Computed values

| Crystal | Symmetry | System | Theory | Remark | Result |
|---|---|---|---|---|---|
| β-Si₃N₄(0001) surface terminated with 6.0 NH₂ and 6.0 NH per nm² | - | band of the N-H stretch of hydrogen-bonded NH bonded to two Si (the lower in wavenumber of 2 such; one mode per cell) at the reacting site before the step N-H* + N-Hf(NH2)3* → (N)2Hf(NH2)2* + NH3 (earlier: HfCl4 binds at N-H and loses Cl as HCl, then NH3 replaces the grafted group's Cl with NH2, releasing HCl (three times)), 1.5 nm² cell | PBEsol | such values missed their lab check in r2SCAN+rVV10 | harmonic vibrational frequency 2871 cm-1 |
| clean (0001) surface of cobalt | - | surface Co atom (bonded to 9 Co, and to Al of the adsorbate; 0.2 Å above the adsorbate-free surface's top heavy atom; one of 2 alike) beside the adsorbed product of the step AlHMe2 → AlMe2* + H*, coverage 1.19 per nm² | r²SCAN ΔSCF on r²SCAN+rVV10 geometries | its lab check passed, but had no case like this; the product may have lower forms; about the mean of a spin-split line | ΔE_B(Co 2p3/2) relative to the substrate line -0.06 eV; Co 2p3/2 initial-state shift vs. the substrate line -0.13 eV; final-state (screening) contribution to the Co 2p3/2 binding energy shift from the substrate line 0.07 eV |
| the reaction H2* → 2 H* on Al/Ir-terminated IrAl(110) precovered with 8.8 CH3 per nm² | - | 1.02 nm² cell | harmonic transition-state theory on rev-vdW-DF2 | this method missed its lab check on clean surfaces' barriers; the barrier may be too low, as DFT didn't follow the whole path | base-10 logarithm of the forward reaction rate constant in s⁻¹ at 200 °C -4.2; base-10 logarithm of the forward reaction rate constant in s⁻¹ at 300 °C -1.9; base-10 logarithm of the forward reaction rate constant in s⁻¹ at 400 °C -0.2; log10 k_b (s⁻¹ per site, unit coverages) at 300 °C -3.8; log10 of the reactive sticking coefficient at 300 °C, neglecting site blocking by the layer -13.5 |
| O1 Sr1 | Fm-3m, cubic | cleavage along the (210) plane, cut between atomic planes 1.15 Å apart, with Sr and O outermost on both sides | HSE06 on r²SCAN geometries | not checked against measurements; may depend on the slab's thickness | relaxed work of separation W_sep in the 1×1 surface cell (both surfaces combined) 1.797 J m-2 |
| a-In-Ga-O (cation ratio In:Ga = 1:2) | - | O atom (bonded to 2 In and 1 Ga; 3.50 Å from the defect) at an O vacancy holding two H (charge 0; as two H on metals; the missing O was bonded to 3 Ga; nearest metals Ga at 1.9 Å, Ga at 2.3 Å, Ga at 2.4 Å, Ga at 2.9 Å and Ga at 3.0 Å) | HSE06 on r²SCAN geometries | such values missed their lab check; a learned potential made the glass | ¹⁷O NMR quadrupolar coupling parameter C_Q 3.75 MHz |
| H₂O on C₆H₆-precovered Mo(110) (1.7 C₆H₆/nm²) | - | 1.75 nm² cell | optB88-vdW//rev-vdW-DF2 | the same calculation in rev-vdW-DF2 missed its lab check on clean surfaces; the clean surface's cell may differ in width | adsorption energy relative to that on the clean surface (positive = destabilized) 0.04 eV |
| wurtzite AlN | P6₃mc, hexagonal | C–C defect pair (C_N–C_N), charge -1, spin 1/2, about Cs symmetry, nucleus: Al with 3 N at 1.90 to 1.91 Å and 1 C at 1.96 Å, 4.71 Å from the atom with the most spin | HSE06 | - | Voronoi atomic spin population ρ 0.049 electrons; s-orbital spin population in the atom's PAW sphere 0.008 electrons; integrated p spin density inside the atomic PAW sphere 0.022 electrons; N_d↑ − N_d↓ in the atom's PAW sphere 0.008 electrons |
| YF₃(010) surface | - | reaction Y* + 3 F* + SiBr4(g) → Y vacancy + YF2Br(g) + SiFBr3(g) at a top Y atom (originally bonded to 8 F), 1.66 nm² cell | r²SCAN+rVV10 | this method missed its lab check on which materials etch | overall reaction energy per removed atom 5.95 eV |
| the third transition state in the aqueous cleavage of the Si-Si bond of SiF3-SiH(SiH3)2 (a cluster model of silicon) by HF2⁻ | - | 3 further explicit waters, etchant at 1 mol/L, associative path; at this point: Si-Si breaks and 2 H transfers | ωB97M-V/SMD//B3LYP-D4 | - | Wiberg bond index of the Si–Si bond to the leaving group 0.14; IAO partial charge of the central Si 2.04 e; net atomic charge of the leaving Si from IAO population analysis -0.41 e |
| silicon (100) (clean p(2×2) buckled-dimer starting surface, added fluorine coverage 13.5 nm⁻²) | - | one impact of a neutral 25 eV Ne atom, incident along the normal, aimed at a point 0.1 Å from the highest Si atom, on a line that passes 1.30 Å from F 0.8 Å above the top and 1.50 Å from F 0.6 Å above the top, slab at 0 K | PBEsol molecular dynamics | not checked against measurements; one trajectory, not a mean | number of the slab's original bonds that stay broken between surviving atoms after relaxing 0.00; number of bonds created between the surviving slab atoms after relaxation 1 |
| the reaction Ru(cymene)(chd)* → Ru(cyclo[CH2CHCHCHCHCH])(cymene)* + H* on Ru(10-15) precovered with 5.9 CO per nm² | - | 1.69 nm² cell, chd: 1,3-cyclohexadiene, cymene: p-cymene | optB88-vdW//rev-vdW-DF2 | the same calculation in rev-vdW-DF2 missed its lab check on clean surfaces' barriers; the barrier may be too high, as the path starts above the reactants' lowest state | change in apparent activation energy relative to the clean surface, both measured from the gas phase 1.75 eV |
| 3C-SiC | F-43m, cubic | N–B defect pair (N_C–B_C), 3C polytype, charge +1, spin 1/2, about Cs symmetry, nucleus: Si with 4 C at 1.88 to 1.90 Å, 4.76 Å from the atom with the most spin, mean of 2 alike | HSE06 | the isotropic part lacks core polarization | ²⁹Si isotropic hf coupling (A_xx + A_yy + A_zz)/3 -1.64 MHz; ²⁹Si anisotropic HFCC A_aniso (A∥ = A_iso + 2A_aniso) -2.88 MHz |
| vacancy-compensated P42/nmc ZrO₂ with 12.5 cation% Al and 3.12% of the O sites empty (dopants filling adjacent cation layers in sequence, layer normal along c of the polar phase) | - | stress-free, Zr28Al4O62 cell | PBEsol | not checked against measurements; the cell is held, and may deform if free; the atoms moved further after the cell was relaxed, which leaves some stress | average ion-clamped dielectric constant ε_∞ 5.23 |
| amorphous indium gallium zinc oxide with an atomic ratio of In:Ga:Zn = 10:1:1 | - | O atom (bonded to 2 In and 1 Zn; 3.39 Å from the defect) at an O vacancy (charge 0; the missing O was bonded to 2 In, 1 Ga and 1 Zn; nearest metals In at 1.4 Å, Ga at 1.7 Å, In at 2.5 Å, Zn at 2.6 Å and In at 3.5 Å) | LAK on r²SCAN geometries | such values missed their lab check; a learned potential made the glass | ¹⁷O NMR quadrupolar coupling parameter C_Q -5.20 MHz |
| ordered Mg₀.₅Zn₀.₅O | Pmc2₁, orthorhombic | Sn on the Mg site, an ordered alloy | DD-RSH-CAM | a charge may not be stable | ZPL (h⁺ capture at q = +1) 4.34 eV; relaxation energy for hole capture in charge state +1 0.94 eV; average phonon energy for hole capture in charge state +1 74 meV; HR factor S, lower limit (h⁺ capture, charge state +1) 12.8; classical barrier for nonradiative hole capture in charge state +1 3.05 eV; emission peak energy for radiative hole capture in charge state +1 3.39 eV |
| fluorinated (-111) facet of m-HfO₂ (θ_F = 18.3 nm⁻²) | - | C atom (bonded to 3 H and C) of intact adsorbed EtCOOH, coverage 0.76 per nm² | PBEsol ΔSCF on r²SCAN+rVV10 geometries | not checked against measurements; the surface is metastable, as it has a lower form; a bond of the surface opens | C 1s chemical shift relative to C bonded to 3 H and C in gas-phase EtCOOH -0.02 eV |
| B1 MgO | - | H–Ti defect pair (Hᵢ–Ti_Mg), charge 0, spin 1/2, about Cs symmetry, nucleus: Mg with 1 H at 1.84 Å and 6 O at 2.09 to 2.26 Å, 2.87 Å from the atom with the most spin, mean of 2 alike | HSE06 | - | C_Q(²⁵Mg) -2.96 MHz; EFG asymmetry (V_xx − V_yy)/V_zz 0.58; Voronoi atomic spin population ρ 0.003 electrons |
| third transition state in the aqueous cleavage of the Si-Si bond of SiHF-Si on an edge of a ten-atom cage cut from silicon and capped with H, as on a (100) face (a cluster model of silicon) by OH⁻ with N(CH3)4⁺ | - | 3 further explicit waters, etchant at 1 mol/L, its parts already together, associative path; at this point: H transfer | B3LYP-D4/C-PCM | - | Si(central)–Si(leaving) bond length 4.223 Å; abs(ν_imag) 1030 cm-1 |
| α-cristobalite SiO2(101) with 4.9 single silanols per nm² | - | etch step (*CH2)Si(CH3)3 + HF(g) + NH3(g) → *CH3 + NH3(g) + SiF(CH3)3(g) (HF breaking the last Si-C back bond, with NH3 as the proton's relay), 1.63 nm² cell | HSE06-D3(BJ)//r²SCAN+rVV10 | the saddle covers only part of the step | calculated thin-slab energy gap at the reaction saddle point, taking surface states into account 5.61 eV |
| interstitial H defect in the near-interface region of an amorphous HfO₂/monolayer WS₂ stack | - | 0.4 Å into the monolayer WS2 from interface 1, bonded to 1 O at charge +1, bonded to 1 Hf at charge -1, Fermi level at the VBM of monolayer WS2, against H2 molecules | HISS | one site in one model; its depth differs with its charge; not checked against measurements | formation energy of the defect with charge q = -1 2.62 eV |
| NiF₂(110) surface | - | reaction Ni* + F* + HBr(g) → NiBr* + HF(g) at a top Ni atom (originally bonded to 5 F), 1.20 nm² cell | ωB97M-V//r²SCAN+rVV10 | not checked against measurements; a state may be metastable | ligand uptake energy (negative = exothermic) 0.03 eV |
| Cr/TiC(100) (single adatom, bare surface) | - | - | transition-state theory on rev-vdW-DF2 with r²SCAN+rVV10's prefactor | the same calculation in r2SCAN+rVV10 missed its lab check on barriers; only a scale, as the barrier is under 3 kT | hopping rate per path in the easiest direction at 400 °C 5.6e+10 s⁻¹ |
| gas-phase reaction CuCp(NH3) → CuCp + NH3 | - | - | ωB97M-V//PBE0-D3(BJ) | this method missed its lab check | ΔG (500 K, 1 bar) 74 kJ mol⁻¹; ΔG (700 K, 1 bar) 47 kJ mol⁻¹ |
| a-C:H with 36 at.% H (modeled as C₉₆H₅₄) | - | reaction C=C + HBr → C(Br)-CH of one molecule with one C=C bond, mean over 3 typical bonds | rev-vdW-DF2 on r²SCAN+rVV10 geometries | barely checked against measurements; the glass is a bond-switching model; probably about 0.2 eV too low, to judge by coupled cluster on molecules; many such bonds gave no path | energy of the activated complex relative to the free gas and the bare glass 1.69 eV |